Simulation summary

crystal & symmetry & system & method & remark & lowest eigenvalue of the elastic dipole tensor in charge state -3, with the Fermi level at the VBM (positive for lattice expansion) [eV] & elastic dipole tensor, middle principal component, q = -3, E$_F$ at VBM, positive if the defect expands the lattice [eV] & highest principal component of the elastic dipole tensor, P$_{max}$ (charge state -3, Fermi level at the valence band maximum, positive for expansion of the host) [eV] \\
\hline
monoclinic HfO2 & P21/c & C on O's site next to Sr on Hf's site, in its lowest form at each charge & HSE06 & the pair may not be bound; the supercell may bias an open shell's anisotropy; not checked against measurements & 20.1 & 28.7 & 37.9 \\